{"compound": "water-solvated [MoO(NH₃)(OH)₃(H₂O)] complex", "system": "octahedral, one unpaired electron", "method": "B3LYP-D4/C-PCM with 12 explicit outer waters", "mean molybdenum–ammonia bond length [Å]": 2.210, "mean Mo=O distance [Å]": 1.687, "mean Mo–O(hydroxo) distance [Å]": 1.996, "mean Mo–O(water) bond distance [Å]": 2.370, "number of solute–H···OH₂ hydrogen bonds to the outer waters": 6, "number of H-bonds accepted by the solute from the outer waters": 5}
{"compound": "[Mo(NH₃)(H₂O)₅]3+ cation in aqueous media", "system": "spin-3/2 octahedral complex", "method": "B3LYP-D4/C-PCM with 12 explicit outer waters", "mean molybdenum–ammonia bond length [Å]": 2.202, "mean Mo–O(water) bond distance [Å]": 2.140, "number of solute–H···OH₂ hydrogen bonds to the outer waters": 11, "number of H-bonds accepted by the solute from the outer waters": 2}